Relaxed structures from a DFT study of these cases:
- C on O's site with added H near the interface of amorphous HfO2 on amorphous In2O3
- C on O's site near the interface of amorphous HfO2 on amorphous In2O3

They can include metastable forms and reference structures, such as a clean host or a free molecule. Learned potentials proposed many of the starting structures, and made any amorphous part.

A periodic cell (CHHf40In52O157, charge +4, net moment 1 μB), relaxed in r2SCAN:
251
Lattice="11 0 0 0 11 0 0 0 26.2338" pbc="T T T"
O 7.825 3.74 0.036
O 9.593 7.146 0.224
Hf 7.746 8.141 0.193
O 5.888 9.428 0.307
Hf 5.823 5.384 0.355
In 1.911 5.665 0.398
O 0.062 4.594 0.462
O 4.069 6.317 0.501
In 9.865 0.27 0.625
O 1.103 0.884 0.58
O 7.779 0.919 0.75
O 2.782 3.683 1.02
In 4.188 8.273 1.115
O 2.743 9.724 1.091
In 5.789 0.338 1.405
In 0.822 2.935 1.458
O 3.84 1.264 1.612
O 6.821 6.987 1.612
O 8.75 9.337 1.644
In 10.804 8.28 1.777
O 9.983 1.99 1.933
O 1.625 7.231 1.918
In 8.023 2.868 2.088
O 5.69 4.567 2.175
In 2.157 0.17 2.448
O 6.192 2.012 2.652
In 4.26 3.077 2.67
O 1.131 4.802 3.006
O 0.254 10.182 3.033
O 4.401 7.559 3.165
O 8.406 4.67 3.254
In 7.584 9.19 3.296
O 5.739 10.21 3.284
O 1.476 1.958 3.356
In 6.638 5.925 3.446
In 2.615 6.373 3.507
In 10.316 5.385 3.799
O 10.266 7.556 3.84
In 10.398 1.373 3.947
O 8.359 1.907 4.12
O 3.572 4.537 4.235
In 6.475 0.929 4.544
O 7.219 7.601 4.49
O 4.432 2.038 4.568
O 2.685 10.439 4.587
In 1.626 3.616 4.742
In 4.378 9.017 4.691
O 10.501 3.383 4.783
In 0.757 9.248 4.845
O 8 10.328 4.984
O 2.349 7.828 5.07
In 8.4 3.604 5.445
O 6.531 5.041 5.424
In 8.955 7.552 5.647
O 10.837 0.418 5.756
In 4.953 3.703 5.776
O 1.223 5.447 5.794
In 3.299 0.953 5.908
O 9.339 5.544 5.862
O 5.178 10.726 6.124
O 6.748 2.407 6.176
O 1.843 2.445 6.518
O 4.722 7.883 6.518
O 10.44 8.814 6.508
In 9.1 10.543 6.671
In 2.797 6.566 6.751
In 6.106 6.312 7.122
H 3.443 9.634 7.062
O 4.298 5.122 7.233
In 10.789 5.037 7.305
O 7.654 7.859 7.27
O 4.227 2.306 7.376
O 9.569 3.109 7.385
In 0.166 1.677 7.524
C 2.571 9.673 7.728
In 6.004 1.297 7.761
In 5.86 9.284 7.837
O 2.041 8.54 7.862
O 7.476 10.769 8.075
O 1.828 5.347 8.325
O 10.248 10.99 8.437
In 2.966 3.558 8.483
O 7.333 5.155 8.621
O 10.372 6.761 8.598
In 10.996 8.915 8.71
O 4.677 10.866 8.897
O 5.887 7.595 9.102
In 8.19 7.113 9.214
O 1.498 2.007 9.278
In 8.615 3.41 9.303
O 6.588 2.35 9.502
In 2.54 0.14 9.59
O 10.572 4.167 9.611
O 9.28 8.867 9.843
In 0.796 5.835 10.021
In 5.967 4.436 10.14
In 8.547 10.829 10.054
O 3.986 4.006 10.215
O 1.24 9.669 10.331
O 9.29 1.784 10.592
In 5.511 0.773 10.716
O 6.569 9.96 10.825
In 0.305 2.761 11.078
O 7.801 4.233 11.226
O 3.365 7.332 11.21
In 5.541 7.942 11.156
O 3.533 0.859 11.277
O 7.8 7.228 11.285
O 0.291 7.086 11.534
O 1.586 4.64 11.594
O 5.633 5.834 11.697
In 9.511 8.252 11.944
In 3.59 5.341 11.995
In 1.832 8.522 11.99
O 8.87 10.304 12.143
O 6.571 1.25 12.404
In 8.199 2.562 12.399
O 10.154 3.642 12.745
O 1.063 1.699 12.771
In 7.554 5.744 12.796
In 3.129 2.087 12.902
O 4.362 3.668 13.136
In 0.115 5.464 13.078
In 6.947 10.302 13.147
O 5.662 8.67 13.152
O 0.068 8.992 13.32
O 9.376 6.71 13.494
O 2.966 9.024 13.632
In 10.086 10.765 13.764
O 9.205 1.616 13.998
O 7.163 3.557 14.124
O 3.909 6.073 14.171
O 1.375 4.129 14.315
O 3.688 0.977 14.554
Hf 0.1 2.64 14.556
O 6.582 6.065 14.599
O 0.78 6.591 14.742
Hf 4.451 8.075 14.742
O 8.688 9.304 14.679
Hf 5.306 4.33 14.836
In 2.199 10.507 14.824
O 6.856 0.361 15.098
O 0.455 0.565 15.142
Hf 10.298 7.901 15.171
Hf 7.899 2.257 15.592
O 9.636 3.636 15.62
Hf 2.36 5.536 15.551
O 6.088 8.452 15.848
O 1.004 8.939 15.794
O 3.519 3.876 15.918
O 3.752 9.785 16.116
Hf 4.891 0.651 16.204
O 5.855 2.628 16.215
O 9.145 6.492 16.253
O 3.232 7.255 16.315
O 9.129 0.83 16.533
Hf 7.064 6.853 16.473
Hf 8.018 10.114 16.492
O 0.887 2.479 16.567
O 5.626 5.368 16.739
O 10.043 9.268 16.858
Hf 9.353 4.72 17.293
Hf 0.07 0.869 17.443
O 1.695 5.088 17.386
Hf 2.289 8.607 17.45
O 7.995 3.223 17.462
O 6.242 10.765 17.47
O 3.614 1.202 17.61
Hf 2.541 3.169 17.668
O 7.836 8.409 17.693
O 1.437 10.456 17.911
Hf 6.214 4.003 18.028
O 0.674 7.527 18.103
O 7.622 5.627 18.24
O 4.378 3.448 18.557
O 10.582 4.495 18.786
O 8.516 10.401 18.787
Hf 9.994 8.641 18.882
O 10.041 1.647 19.034
O 1.471 1.739 18.955
Hf 6.588 9.721 19.136
O 3.184 9.133 19.194
O 5.851 7.886 19.317
Hf 2.923 0.228 19.4
Hf 1.198 5.871 19.355
O 3.125 6.371 19.505
O 2.127 3.953 19.649
O 9.022 7.26 19.882
O 4.984 10.777 19.902
O 6.114 4.495 20.083
Hf 0.218 2.995 20.155
Hf 7.14 6.427 20.207
O 10.509 9.984 20.268
Hf 8.946 0.637 20.44
Hf 4.095 3.701 20.537
Hf 4.04 7.724 20.476
O 7.215 1.841 20.598
O 0.449 7.506 20.574
O 3.665 1.738 20.795
O 7.218 10.282 21.052
O 0.279 4.964 21.176
O 1.928 10.814 21.21
O 8.436 5.167 21.26
O 9.584 2.527 21.364
Hf 5.644 0.82 21.541
O 5.483 6.708 21.456
Hf 0.862 9.151 21.717
Hf 7.462 3.529 21.845
Hf 9.897 6.571 21.832
O 1.097 2.521 22.002
O 3.21 4.767 21.979
O 7.816 7.617 21.999
O 2.789 8.134 21.988
O 5.38 2.882 22.157
O 9.34 0.174 22.393
O 10.033 8.568 22.62
O 4.274 10.947 22.725
Hf 2.489 1.115 22.826
Hf 8.081 9.593 22.89
Hf 1.331 4.489 23.002
O 0.72 6.534 23.135
O 6.458 4.843 23.169
Hf 10.248 1.844 23.307
Hf 6.449 6.865 23.346
O 6.804 0.384 23.527
O 8.221 2.849 23.547
Hf 4.457 4.435 23.624
O 6.184 8.894 23.625
O 3.017 2.862 23.822
O 1.204 9.108 23.788
O 0.839 0.658 23.858
O 9.31 6.301 23.885
O 4.53 6.496 23.872
Hf 2.639 7.369 23.942
O 10.786 3.716 24.026
O 2.516 5.266 24.506
Hf 5.062 10.356 24.515
Hf 10.513 7.912 24.643
O 3.185 0.468 24.85
O 8.629 9.039 24.787
O 9.378 1.202 25.045
O 3.565 8.921 24.977
Hf 7.448 1.828 25.115
O 6.909 6.607 25.349
In 9.471 4.823 25.383
O 5.066 3.859 25.488
Hf 1.78 10.175 25.52
O 5.529 1.115 25.619
O 1.314 7.401 25.554
In 3.597 2.256 25.88
O 10.902 9.536 26.212

A periodic cell (CHHf40In52O157, net moment 1 μB), relaxed in r2SCAN:
251
Lattice="11 0 0 0 11 0 0 0 26.2338" pbc="T T T"
Hf 7.724 8.195 0.147
O 9.546 7.149 0.209
O 5.917 9.507 0.186
Hf 5.561 5.524 0.309
O 0.036 4.631 0.439
In 9.891 0.267 0.612
O 1.129 0.842 0.579
In 1.849 5.761 0.602
O 3.919 6.547 0.574
O 7.769 0.928 0.749
O 2.758 3.724 1.003
O 2.867 9.668 1.126
In 5.773 0.38 1.357
In 0.815 2.954 1.443
In 4.454 8.366 1.532
O 3.825 1.302 1.575
O 8.714 9.376 1.576
O 6.547 7.273 1.67
O 9.966 2.021 1.865
In 10.715 8.325 1.855
In 7.972 2.876 2.033
O 5.591 4.639 2.084
O 1.484 7.252 2.156
In 2.199 0.163 2.452
O 6.128 2.036 2.653
In 4.205 3.084 2.708
O 1.04 4.742 2.949
O 5.627 10.042 3.049
O 0.232 10.199 3.034
O 8.223 4.688 3.178
In 7.533 9.116 3.231
O 1.425 1.956 3.311
In 6.39 5.992 3.473
O 4.315 7.43 3.468
In 10.18 5.348 3.618
O 9.85 7.446 3.626
In 2.398 6.421 3.835
In 10.35 1.393 3.888
O 8.325 1.945 4.035
O 3.51 4.518 4.193
In 6.423 0.927 4.507
O 7.006 7.657 4.545
O 2.773 10.503 4.476
O 4.324 2.006 4.637
In 1.597 3.581 4.732
O 10.454 3.394 4.783
O 8.069 10.394 4.772
In 4.383 9.024 4.914
In 0.877 9.534 4.933
O 2.296 8.02 5.346
In 8.302 3.637 5.364
O 6.405 5.065 5.424
O 1.278 5.572 5.623
In 8.825 7.518 5.575
O 10.882 0.454 5.701
O 9.263 5.52 5.706
In 4.832 3.717 5.796
O 5.372 10.726 5.982
O 6.749 2.431 6.107
In 3.321 0.828 6.16
O 10.344 8.818 6.292
In 9.101 10.581 6.532
O 1.858 2.51 6.552
O 4.68 7.981 6.755
In 10.75 4.981 7.079
In 2.647 6.727 7.059
O 4.143 5.195 7.233
In 5.979 6.298 7.176
O 7.617 7.827 7.281
O 4.352 2.417 7.442
O 9.614 3.109 7.428
In 0.203 1.68 7.538
In 6.094 1.316 7.708
In 6.007 9.206 8.049
H 3.094 9.629 7.954
O 7.593 10.821 7.977
C 3.279 10.692 8.13
O 1.57 5.017 8.198
O 10.158 6.613 8.34
In 10.94 8.699 8.367
O 10.397 10.874 8.354
In 2.928 3.496 8.483
O 7.274 5.014 8.595
O 4.658 10.808 8.639
O 1.725 7.75 8.674
In 8.205 6.96 9.188
O 5.92 7.368 9.159
In 8.622 3.396 9.324
O 1.337 2.165 9.375
O 6.56 2.231 9.554
In 0.791 6.012 9.835
O 9.398 8.758 9.761
In 2.132 0.237 9.899
O 10.329 4.433 9.911
In 8.664 10.736 9.946
In 5.932 4.363 10.143
O 3.933 4.073 10.199
O 6.552 9.842 10.301
O 9.334 1.715 10.58
In 5.548 0.636 10.71
In 0.274 3.005 11.08
In 5.631 7.877 11.19
O 3.606 0.935 11.254
O 7.728 4.096 11.261
O 7.835 7.177 11.26
O 3.472 7.398 11.323
O 0.959 10.23 11.256
O 1.579 4.78 11.541
O 0.363 7.154 11.495
O 5.665 5.77 11.734
In 9.564 8.188 11.92
In 3.595 5.352 11.981
In 1.887 8.518 12.056
O 8.926 10.219 12.073
O 6.67 0.974 12.393
In 8.197 2.426 12.389
O 1.054 1.767 12.67
O 10.134 3.658 12.827
In 7.633 5.653 12.769
In 10.702 0.006 12.948
In 3.157 2.063 12.932
O 4.378 3.654 13.134
In 0.14 5.491 13.056
O 5.787 8.714 13.143
O 0.018 8.968 13.431
In 7.229 10.202 13.403
O 9.401 6.665 13.45
O 3.075 9.052 13.654
O 9.276 1.483 13.93
O 7.167 3.494 14.091
O 3.937 6.055 14.166
O 1.429 4.066 14.292
O 3.711 0.981 14.592
Hf 0.095 2.615 14.557
O 6.646 6.035 14.569
Hf 4.503 8.051 14.729
Hf 5.337 4.329 14.816
O 0.772 6.545 14.766
O 8.59 9.14 14.833
O 0.503 0.538 14.945
In 2.25 10.46 14.916
O 6.904 0.393 15.176
Hf 10.438 8.086 15.21
Hf 2.368 5.528 15.535
Hf 7.946 2.25 15.574
O 9.661 3.63 15.617
O 1.199 8.878 15.8
O 3.547 3.871 15.925
O 6.086 8.415 15.886
Hf 4.928 0.634 16.223
O 5.894 2.645 16.226
O 3.855 9.778 16.158
O 9.245 6.533 16.299
O 3.325 7.196 16.333
Hf 7.16 6.87 16.419
Hf 8.098 10.137 16.549
O 9.153 0.899 16.567
O 0.897 2.382 16.56
O 5.691 5.387 16.703
O 10.085 9.509 16.959
Hf 9.399 4.74 17.277
Hf 0.069 0.751 17.42
O 8.022 3.252 17.445
O 1.683 5.06 17.375
Hf 2.307 8.546 17.422
O 6.259 10.751 17.499
O 3.666 1.214 17.634
Hf 2.546 3.135 17.643
O 7.854 8.399 17.76
O 1.558 10.45 17.894
Hf 6.231 4.017 17.99
O 0.657 7.518 18.142
O 7.648 5.636 18.23
O 4.379 3.493 18.54
O 10.589 4.462 18.805
Hf 9.939 8.64 18.829
O 8.474 10.415 18.832
O 10.089 1.568 19.04
O 1.494 1.702 18.957
Hf 6.569 9.693 19.142
O 3.18 9.068 19.252
Hf 2.931 0.184 19.386
Hf 1.194 5.847 19.374
O 5.841 7.856 19.381
O 3.139 6.297 19.545
O 2.124 3.921 19.641
O 9.084 7.187 19.891
O 4.976 10.764 19.902
Hf 0.245 2.95 20.141
O 6.139 4.482 20.07
Hf 7.163 6.412 20.191
O 10.518 9.916 20.248
Hf 8.941 0.627 20.436
Hf 4.09 3.697 20.516
Hf 4.039 7.662 20.52
O 7.214 1.82 20.587
O 0.53 7.434 20.662
O 3.672 1.736 20.782
O 7.191 10.263 21.061
O 0.293 4.935 21.199
O 1.939 10.781 21.218
O 9.589 2.512 21.338
O 8.429 5.155 21.293
Hf 5.631 0.804 21.535
O 5.508 6.646 21.516
Hf 0.879 9.115 21.732
Hf 7.46 3.504 21.829
Hf 9.91 6.55 21.838
O 1.099 2.498 22.005
O 3.208 4.752 21.983
O 7.823 7.626 21.963
O 5.381 2.876 22.143
O 2.809 8.06 22.054
O 9.348 0.144 22.369
O 10.043 8.546 22.627
O 4.273 10.94 22.719
Hf 2.483 1.08 22.834
Hf 8.069 9.577 22.869
Hf 1.331 4.47 23.039
O 6.488 4.78 23.215
O 0.645 6.474 23.247
Hf 10.252 1.815 23.286
Hf 6.551 6.798 23.368
O 6.806 0.333 23.505
O 8.227 2.776 23.497
Hf 4.463 4.417 23.61
O 6.209 8.83 23.642
O 0.828 0.625 23.823
O 3.009 2.845 23.821
O 1.198 9.059 23.813
O 9.183 6.314 23.868
O 10.763 3.687 24.024
O 4.616 6.445 23.995
Hf 2.675 7.331 24.019
O 2.53 5.256 24.515
Hf 5.075 10.323 24.522
Hf 10.516 7.902 24.664
O 8.642 9.054 24.776
O 3.171 0.441 24.866
O 3.577 8.934 24.887
O 9.385 1.134 25.014
Hf 7.469 1.807 25.104
In 9.443 4.833 25.365
O 6.917 6.569 25.431
O 4.994 3.912 25.51
O 5.519 1.165 25.564
O 1.336 7.427 25.624
Hf 1.85 10.073 25.586
In 3.559 2.262 25.875
O 7.894 3.628 26.188
O 10.922 9.511 26.224

A periodic cell (CHHf40In52O157, net moment 1 μB), relaxed in r2SCAN:
251
Lattice="11 0 0 0 11 0 0 0 26.2338" pbc="T T T"
O 10.898 9.499 0.008
Hf 7.729 8.142 0.202
Hf 5.604 5.479 0.328
O 9.537 7.151 0.255
O 5.848 9.471 0.258
O 0 4.587 0.415
O 3.914 6.452 0.516
In 9.85 0.245 0.629
O 1.079 0.844 0.569
In 1.824 5.705 0.564
O 7.741 0.893 0.749
O 2.728 3.69 0.998
O 2.803 9.676 1.096
In 5.743 0.352 1.396
In 0.773 2.928 1.436
In 4.326 8.294 1.402
O 3.796 1.284 1.585
O 6.535 7.173 1.629
O 8.689 9.36 1.635
O 9.921 1.993 1.893
In 10.742 8.335 1.887
In 7.938 2.863 2.048
O 5.58 4.615 2.112
O 1.529 7.25 2.082
In 2.137 0.157 2.431
O 6.106 2.026 2.653
In 4.191 3.074 2.704
O 1.011 4.756 2.906
O 8.231 4.695 3.115
O 0.2 10.199 3.082
O 5.683 10.166 3.22
O 1.387 1.957 3.307
In 7.554 9.188 3.325
O 4.295 7.481 3.381
In 6.46 5.973 3.46
In 10.154 5.35 3.616
O 9.98 7.464 3.694
In 2.38 6.438 3.79
In 10.303 1.404 3.921
O 8.269 1.964 4.077
O 3.493 4.519 4.182
O 2.75 10.52 4.402
O 7.136 7.611 4.506
In 6.377 0.934 4.573
O 4.344 2.01 4.645
In 1.562 3.615 4.684
O 10.42 3.415 4.764
In 4.298 9.046 4.83
O 7.999 10.421 4.927
In 0.851 9.598 5.037
O 2.275 8.032 5.28
In 8.282 3.618 5.436
O 6.401 5.046 5.419
O 1.248 5.603 5.565
In 8.946 7.551 5.634
O 10.783 0.486 5.726
O 9.23 5.521 5.67
In 4.807 3.731 5.813
In 3.228 0.88 6.086
O 5.219 10.711 6.126
O 6.709 2.414 6.193
O 1.825 2.582 6.481
O 10.399 8.876 6.452
O 4.632 7.952 6.645
In 9.05 10.538 6.679
In 10.733 4.981 7.029
In 2.604 6.714 7
O 4.165 5.221 7.232
In 6.008 6.356 7.158
O 7.592 7.905 7.197
O 4.248 2.374 7.439
O 9.608 3.134 7.424
H 2.666 9.595 7.399
In 0.26 1.691 7.534
C 2.188 10.572 7.556
In 6.019 1.37 7.846
In 5.776 9.345 7.868
O 1.551 4.995 8.133
O 7.454 10.788 8.083
O 10.086 6.479 8.347
O 10.187 0.115 8.406
In 2.956 3.58 8.518
O 7.268 5.154 8.595
O 1.702 7.65 8.626
In 0.374 9.237 8.666
O 4.728 10.957 9.002
In 8.259 7.163 9.098
O 5.943 7.65 9.114
O 1.489 2.122 9.345
In 8.67 3.491 9.339
O 6.627 2.379 9.591
In 2.624 0.296 9.675
In 0.718 6.025 9.743
O 9.545 8.868 9.705
O 10.443 4.331 9.962
In 8.627 10.81 10.003
O 4.02 4.169 10.174
In 6.012 4.472 10.166
O 9.32 1.795 10.63
O 1.279 9.974 10.575
O 6.678 9.996 10.845
In 5.586 0.809 10.852
In 0.344 2.867 11.084
O 7.908 7.299 11.193
In 5.667 7.997 11.17
O 3.602 1.106 11.349
O 7.817 4.253 11.292
O 3.557 7.419 11.273
O 1.653 4.724 11.527
O 0.436 7.135 11.465
O 5.721 5.885 11.724
In 9.673 8.259 11.831
In 1.978 8.563 11.924
In 3.645 5.401 11.958
O 9.032 10.283 12.072
In 8.274 2.584 12.43
O 6.719 1.192 12.502
O 0.97 1.595 12.731
In 7.654 5.848 12.744
O 10.223 3.666 12.864
In 3.046 2.225 13.043
In 0.206 5.497 12.96
O 4.448 3.696 13.115
O 5.826 8.671 13.194
In 7.19 10.255 13.224
In 10.52 0.001 13.293
O 0.183 9.031 13.321
O 9.482 6.771 13.415
O 3.12 9.069 13.585
O 9.272 1.562 14.01
O 7.208 3.517 14.164
O 1.588 3.942 14.226
O 3.971 6.082 14.162
O 3.656 1.015 14.609
Hf 0.12 2.655 14.608
O 6.691 6.049 14.576
O 0.78 6.45 14.739
Hf 4.532 8.087 14.726
O 8.722 9.272 14.692
Hf 5.39 4.335 14.805
In 2.251 10.437 14.855
O 6.897 0.365 15.143
O 0.504 0.551 15.125
Hf 10.44 8.041 15.136
Hf 2.424 5.518 15.524
Hf 7.938 2.222 15.605
O 9.688 3.653 15.644
O 1.204 8.834 15.735
O 3.59 3.869 15.93
O 6.168 8.439 15.864
O 3.869 9.762 16.102
Hf 4.933 0.631 16.199
O 5.902 2.619 16.25
O 9.238 6.545 16.272
O 3.345 7.187 16.338
Hf 7.157 6.851 16.444
Hf 8.086 10.088 16.481
O 9.139 0.852 16.586
O 0.893 2.449 16.605
O 5.705 5.372 16.708
O 10.061 9.412 16.903
Hf 9.403 4.751 17.287
Hf 0.086 0.764 17.401
O 1.73 5.067 17.37
Hf 2.283 8.53 17.394
O 8.043 3.246 17.464
O 6.261 10.738 17.481
O 3.67 1.188 17.629
Hf 2.571 3.135 17.648
O 7.854 8.384 17.759
O 1.537 10.431 17.869
Hf 6.246 3.999 17.999
O 0.663 7.499 18.135
O 7.657 5.628 18.243
O 4.402 3.461 18.552
O 10.609 4.46 18.795
Hf 9.922 8.63 18.803
O 8.489 10.392 18.822
O 10.087 1.564 19.04
O 1.502 1.683 18.956
Hf 6.581 9.684 19.121
O 3.176 9.055 19.21
Hf 2.932 0.165 19.37
Hf 1.211 5.835 19.37
O 5.848 7.845 19.365
O 2.135 3.903 19.637
O 3.152 6.282 19.562
O 9.076 7.191 19.898
O 4.975 10.73 19.906
Hf 0.247 2.934 20.134
O 6.147 4.468 20.081
Hf 7.16 6.404 20.206
O 10.517 9.898 20.24
Hf 8.951 0.601 20.43
Hf 4.101 3.674 20.523
Hf 4.039 7.675 20.506
O 7.217 1.799 20.593
O 0.528 7.413 20.658
O 3.679 1.71 20.782
O 7.195 10.241 21.059
O 0.296 4.91 21.191
O 1.941 10.757 21.211
O 9.593 2.488 21.346
O 8.44 5.134 21.289
Hf 5.635 0.778 21.532
O 5.496 6.651 21.5
Hf 0.865 9.098 21.722
Hf 7.463 3.488 21.831
Hf 9.916 6.529 21.835
O 1.101 2.468 21.995
O 3.207 4.723 21.982
O 7.815 7.596 21.986
O 2.804 8.064 22.043
O 5.385 2.853 22.149
O 9.345 0.118 22.373
O 10.03 8.522 22.632
O 4.274 10.926 22.728
Hf 2.485 1.063 22.821
Hf 8.063 9.555 22.879
Hf 1.332 4.443 23.024
O 6.476 4.78 23.2
O 0.664 6.455 23.217
Hf 10.246 1.784 23.287
Hf 6.503 6.801 23.369
O 6.803 0.321 23.518
O 8.224 2.775 23.516
Hf 4.456 4.398 23.615
O 6.181 8.831 23.639
O 0.829 0.596 23.827
O 3.007 2.822 23.815
O 1.174 9.036 23.812
O 9.225 6.278 23.888
O 10.769 3.652 24.011
O 4.578 6.436 23.957
Hf 2.645 7.309 24.003
O 2.516 5.227 24.512
Hf 5.051 10.306 24.535
Hf 10.492 7.868 24.677
O 8.606 9.013 24.792
O 3.159 0.432 24.863
O 3.546 8.913 24.903
O 9.373 1.119 25.022
Hf 7.447 1.773 25.104
In 9.417 4.755 25.33
O 6.909 6.556 25.407
O 4.998 3.88 25.508
Hf 1.802 10.088 25.547
O 5.504 1.128 25.584
O 1.301 7.38 25.607
In 3.554 2.246 25.877
O 7.848 3.613 26.196

A periodic cell (CHHf40In52O157, charge +3), relaxed in r2SCAN:
251
Lattice="11 0 0 0 11 0 0 0 26.2338" pbc="T T T"
O 7.81 3.724 0.029
O 10.909 9.502 0.002
O 9.589 7.123 0.238
Hf 7.745 8.104 0.211
Hf 5.85 5.327 0.342
In 1.934 5.625 0.449
O 5.859 9.381 0.363
O 0.057 4.575 0.463
O 4.088 6.267 0.464
In 9.858 0.24 0.637
O 1.106 0.847 0.588
O 7.765 0.907 0.762
O 2.784 3.642 1.018
O 2.759 9.684 1.098
In 4.15 8.181 1.182
In 5.785 0.281 1.448
In 0.824 2.906 1.456
O 3.855 1.242 1.625
O 6.806 6.929 1.589
O 8.739 9.348 1.626
In 10.845 8.263 1.804
O 9.975 1.977 1.925
O 1.686 7.194 1.986
In 7.989 2.83 2.075
O 5.694 4.499 2.154
In 2.19 0.153 2.454
O 6.189 1.946 2.7
In 4.274 3.02 2.726
O 1.094 4.718 2.973
O 0.281 10.159 3.054
O 8.332 4.626 3.24
O 4.403 7.391 3.217
In 7.641 9.215 3.322
O 1.462 1.936 3.353
In 6.503 5.958 3.44
O 5.758 10.181 3.395
In 10.263 5.349 3.662
In 2.491 6.327 3.694
O 10.171 7.475 3.71
In 10.401 1.373 3.945
O 8.378 1.895 4.112
O 3.564 4.455 4.216
O 7.21 7.611 4.464
O 2.849 10.456 4.463
In 6.519 0.925 4.62
O 4.479 1.981 4.681
In 4.371 8.918 4.675
In 1.636 3.571 4.757
O 10.508 3.375 4.862
In 0.92 9.437 4.914
O 8.133 10.34 4.993
O 2.383 7.916 5.181
In 8.372 3.67 5.353
O 6.441 5.102 5.401
O 1.3 5.549 5.617
In 8.995 7.587 5.578
O 10.958 0.447 5.743
O 9.307 5.563 5.72
In 4.903 3.729 5.842
In 3.421 0.853 6.066
O 6.828 2.535 6.159
O 10.531 8.818 6.429
O 5.502 10.901 6.466
O 1.97 2.486 6.558
O 4.767 8.079 6.556
In 9.245 10.539 6.685
In 2.673 6.639 6.941
In 10.779 5.054 7.1
In 6.047 6.403 7.058
O 4.237 5.234 7.22
O 7.703 7.952 7.199
In 0.274 1.762 7.521
O 4.412 2.354 7.501
O 9.689 3.179 7.521
H 2.238 9.602 7.748
In 6.281 1.447 7.793
C 2.792 10.574 7.757
In 6.044 9.319 7.873
O 1.592 4.897 8.184
O 7.755 10.938 8.167
O 10.23 6.669 8.396
O 10.552 10.982 8.401
In 2.977 3.423 8.524
O 7.338 5.097 8.568
O 1.85 7.619 8.573
In 0.156 8.776 8.608
O 3.171 10.957 8.862
O 5.965 7.453 8.989
In 8.245 7.083 9.106
O 1.359 2.155 9.427
In 8.683 3.591 9.381
O 6.538 2.358 9.64
O 9.372 8.895 9.671
In 0.95 5.986 9.816
O 5.638 10.01 9.908
In 8.988 10.952 9.949
In 5.943 4.513 10.073
O 10.359 4.561 10.071
O 3.964 4.128 10.18
In 1.886 0.514 10.648
O 9.343 1.909 10.617
O 0.963 9.739 10.578
In 5.445 0.876 10.801
In 5.386 8.024 10.94
In 0.253 3.046 11.137
O 7.793 7.378 11.147
O 3.34 7.336 11.17
O 7.7 4.243 11.319
O 0.3 7.103 11.431
O 3.585 1.215 11.515
O 1.609 4.764 11.592
O 5.623 5.957 11.585
In 9.575 8.271 11.795
In 3.626 5.373 11.977
In 1.837 8.463 11.994
O 8.85 10.27 11.999
O 6.743 0.979 12.339
In 8.15 2.558 12.44
O 1.003 1.504 12.476
In 7.496 5.942 12.664
O 10.162 3.663 12.914
In 0.042 5.541 12.946
O 5.708 8.717 12.943
O 4.496 3.72 13.114
In 2.978 2.36 13.218
O 0.088 8.966 13.318
O 9.348 6.805 13.404
In 7.082 10.187 13.372
O 3.074 9.118 13.51
In 10.183 10.811 13.566
O 9.197 1.573 14.005
O 3.845 6.135 14.067
O 7.156 3.387 14.192
O 1.588 3.825 14.191
O 6.575 5.988 14.515
Hf 0.036 2.639 14.615
Hf 4.472 8.091 14.631
O 8.769 9.416 14.644
O 3.628 1.027 14.655
Hf 5.397 4.27 14.837
O 0.695 6.362 14.757
In 2.216 10.461 14.822
O 0.476 0.581 15.054
O 6.865 0.362 15.167
Hf 10.406 7.975 15.177
Hf 2.408 5.502 15.5
O 6.22 8.466 15.573
Hf 7.909 2.19 15.677
O 9.65 3.614 15.683
O 1.171 8.84 15.686
O 3.568 3.858 15.894
O 3.844 9.739 16.063
Hf 4.901 0.62 16.241
O 9.12 6.5 16.215
O 5.877 2.596 16.299
O 3.346 7.184 16.27
Hf 7.083 6.853 16.411
Hf 8.055 10.051 16.538
O 9.162 0.795 16.588
O 0.888 2.454 16.587
O 5.681 5.354 16.707
O 9.946 9.169 16.899
Hf 9.342 4.754 17.315
Hf 2.299 8.552 17.342
O 1.752 5.062 17.357
Hf 0.085 0.838 17.462
O 8.02 3.222 17.515
O 6.257 10.757 17.511
O 3.626 1.163 17.649
Hf 2.557 3.137 17.663
O 7.604 8.376 17.686
O 1.439 10.407 17.879
Hf 6.226 3.999 18.034
O 0.712 7.47 18.065
O 7.623 5.632 18.244
O 4.381 3.453 18.551
O 10.601 4.483 18.773
O 8.53 10.312 18.82
Hf 10.067 8.622 18.901
O 1.473 1.693 18.962
O 10.046 1.605 19.051
Hf 6.579 9.671 19.148
O 3.155 9.066 19.163
Hf 1.222 5.839 19.337
Hf 2.913 0.16 19.399
O 5.808 7.861 19.382
O 2.12 3.907 19.633
O 3.152 6.28 19.552
O 9.019 7.268 19.869
O 4.955 10.71 19.93
O 6.123 4.473 20.089
Hf 0.219 2.965 20.155
Hf 7.133 6.418 20.211
O 10.556 9.98 20.283
Hf 8.942 0.597 20.449
Hf 4.094 3.679 20.532
O 0.455 7.492 20.547
Hf 4.02 7.692 20.485
O 7.213 1.808 20.602
O 3.675 1.709 20.783
O 7.208 10.257 21.068
O 0.285 4.942 21.17
O 1.952 10.772 21.232
O 8.441 5.149 21.255
O 9.58 2.502 21.367
Hf 5.63 0.79 21.534
O 5.469 6.663 21.474
Hf 0.875 9.118 21.739
Hf 7.462 3.506 21.843
Hf 9.9 6.549 21.827
O 1.095 2.49 21.999
O 3.198 4.72 21.981
O 7.809 7.592 22.003
O 2.783 8.107 22.014
O 5.379 2.861 22.151
O 9.334 0.143 22.398
O 10.033 8.537 22.622
Hf 2.489 1.089 22.835
O 4.283 10.936 22.751
Hf 8.075 9.564 22.905
Hf 1.329 4.462 23.005
O 0.73 6.512 23.129
O 6.463 4.812 23.173
Hf 10.241 1.814 23.311
Hf 6.436 6.836 23.347
O 8.212 2.812 23.546
O 6.812 0.348 23.555
Hf 4.455 4.401 23.62
O 6.183 8.864 23.649
O 3.017 2.829 23.826
O 1.19 9.07 23.817
O 0.834 0.627 23.854
O 9.327 6.269 23.882
O 4.523 6.46 23.876
O 10.781 3.683 24.025
Hf 2.633 7.328 23.968
O 2.509 5.228 24.512
Hf 5.053 10.319 24.541
Hf 10.509 7.88 24.661
O 8.632 9.005 24.797
O 3.177 0.443 24.866
O 3.556 8.895 24.972
O 9.371 1.169 25.052
Hf 7.434 1.785 25.113
O 6.925 6.571 25.338
In 9.469 4.795 25.384
O 5.082 3.804 25.467
Hf 1.786 10.142 25.539
O 5.525 1.065 25.646
O 1.31 7.351 25.587
In 3.609 2.228 25.892
